Calculated properties

DFT-HSE06 gives Sc2Rh5CuB2 (P4/mbm) a N(E) within ~0.4 eV of E_F of 0.318 states/eV per atom.
DFT-PBEsol gives a Sb dopant on a Pb site in Ag5Pb2O6 (P-31m) (1-in-4 replacement) a N(E) within ~0.4 eV of E_F of 0.097 states/eV per atom.
SOGGA predicts that a Zr dopant on a Sc site in ScRhAu2 (I4/mmm) (1-in-9 replacement) has a N(E) within ~0.4 eV of E_F of 0.440 states/eV per atom.
r2SCAN+SOC gives a Zr dopant on a Nb site (site 3 of 3) in Nb3WV2C6 (Pm) (1-in-6 replacement) a N(E) within ~0.4 eV of E_F of 0.407 states/eV per atom.
r2SCAN-L predicts that Ta3Nb4N7 (I4/mmm) has a N(E) within ~0.4 eV of E_F of 0.439 states/eV per atom.
DFT-HSE06 gives LuPtAl (Pnma) a N(E) within ~0.4 eV of E_F of 0.346 states/eV per atom.
DFT-PBEsol gives ZrTi2MoN2 (P2/m) a N(E) within ~0.4 eV of E_F of 0.506 states/eV per atom.
vdW-DF gives SrAg7Zn5 (C2) a N(E) within ~0.4 eV of E_F of 0.334 states/eV per atom.
DFT-PBEsol gives Ti16Ta4Al8C11Cl (R3m) a N(E) within ~0.4 eV of E_F of 0.375 states/eV per atom.
DFT-r2SCAN gives an As dopant on a P site in FeCoPd2P2 (P-4m2) (1-in-8 replacement) a N(E) within ~0.4 eV of E_F of 0.573 states/eV per atom.
DFT-PBEsol gives a Zn dopant on an Ag site in La4Pt3Ag (Pmm2) (1-in-4 replacement) a N(E) within ~0.4 eV of E_F of 0.790 states/eV per atom.
rev-vdW-DF2 gives Sn2ZrTiS4Se4 (P-1) a N(E) within ~0.4 eV of E_F of 0.274 states/eV per atom and an enthalpy of mixing ΔH_mix from the C2/m end members SnZrS2Se2 and SnTiS2Se2 of 3.772 meV per atom.
DFT-PBEsol gives a neutral Zr monovacancy (site 3 of 3) in Zr3Ta5C8 (Cm) (48-atom host supercell) a N(E) within ~0.4 eV of E_F of 0.287 states/eV per atom.
AM05 predicts that a Ga dopant on a Si site (site 3 of 5) in Ge2Si5C (P3m1) (dopant: Ga, 5%) has a N(E) within ~0.4 eV of E_F of 0.108 states/eV per atom.
r2SCAN+SOC predicts that a neutral Hf monovacancy (site 1 of 2) in Hf4ZrTiN6 (P3) (36-atom host supercell) has a N(E) within ~0.4 eV of E_F of 0.267 states/eV per atom.
HSEsol gives a Ga dopant on an Al site in Nb6PtAl (Pm-3) (1-in-4 replacement) a N(E) within ~0.4 eV of E_F of 0.969 states/eV per atom.
r2SCAN+rVV10 gives neutral antisite Mg on the Ni sublattice in MgNi2In (P4/mmm) (32-atom host supercell) a N(E) within ~0.4 eV of E_F of 0.497 states/eV per atom.
DFT-HSE06 gives Y5As3 (P-31m) a N(E) within ~0.4 eV of E_F of 0.577 states/eV per atom.
MS1 gives a N dopant on an O site (next to 1 Nb and 2 Ru) in RuNbO4 (P-421m) (1-in-16 replacement) a N(E) within ~0.4 eV of E_F of 0.300 states/eV per atom.
rev-vdW-DF2 gives a Cl dopant on a S site (site 3 of 3) in Ti2Pt2S3Se5 (Pm) (dopant: Cl, 16.7%) a N(E) within ~0.4 eV of E_F of 0.391 states/eV per atom.
DFT (LDA) predicts that a substitutional Cd impurity in Mo (1-in-32 replacement) (remark: doubtful) has a N(E) within ~0.4 eV of E_F of 0.643 states/eV per atom.
DFT-r2SCAN predicts that an Os dopant on a Fe site (site 2 of 3) in Ti2Fe3Ge2 (R3m) (1-in-12 replacement) (remark: doubtful) has a N(E) within ~0.4 eV of E_F of 0.577 states/eV per atom, a DOS spin polarization near E_F of -23.93 %, a net spin magnetisation per cell of 7.581 Bohr magnetons and a largest local spin magnetic moment μ_spin of 2.298 Bohr magnetons.
mBEEF gives NbN (P-62m) a N(E) within ~0.4 eV of E_F of 0.146 states/eV per atom.
optPBE-vdW gives neutral antisite Ru on the Cu sublattice in SrRuCuO5 (C2/c) (32-atom host supercell) a N(E) within ~0.4 eV of E_F of 0.675 states/eV per atom.
BEEF-vdW predicts that Ba2Au3Zn4Ge (P-4m2) has a N(E) within ~0.4 eV of E_F of 0.467 states/eV per atom.
DFT-PBEsol gives Co6TiSi4 (P-6m2) a N(E) within ~0.4 eV of E_F of 0.753 states/eV per atom.
v2-sregTM gives Mo3ReS6Se2 (Imm2) a N(E) within ~0.4 eV of E_F of 0.278 states/eV per atom.
DFT-r2SCAN predicts that a Zn dopant on a Si site in SrAl3Si (I4mm) (1-in-5 replacement) has a N(E) within ~0.4 eV of E_F of 0.313 states/eV per atom.
r2SCAN+rVV10+SOC gives a neutral Y interstitial in Y8NSe3S3 (R-3m) (30-atom host supercell) a N(E) within ~0.4 eV of E_F of 0.410 states/eV per atom.
DFT-PBEsol gives a Fe dopant on a Ru site in MoRu2Ni (P4/mmm) (1-in-16 replacement) a N(E) within ~0.4 eV of E_F of 0.823 states/eV per atom, a DOS spin polarization near E_F of 1.34 %, a net spin magnetisation per cell of 1.597 Bohr magnetons and a largest local spin magnetic moment μ_spin of 1.746 Bohr magnetons.
DFT-PBEsol predicts that a Sn dopant on a Se site (next to 2 Cu and 2 Ge) in orthorhombic Cu2GeSe3 (1-in-15 replacement) (remark: doubtful: it relaxed to a cell whose proportions differ from the given one's by over 8%) has a N(E) within ~0.4 eV of E_F of 0.243 states/eV per atom.
DFT-PBEsol gives an Ag dopant on a Ni site (site 4 of 4) in RuCo7Ni4 (P3m1) (dopant: Ag, 8.33%) a N(E) within ~0.4 eV of E_F of 1.119 states/eV per atom, a DOS spin polarization near E_F of -47.34 %, a net spin magnetisation per cell of 39.03 Bohr magnetons and a largest local spin magnetic moment μ_spin of 1.689 Bohr magnetons.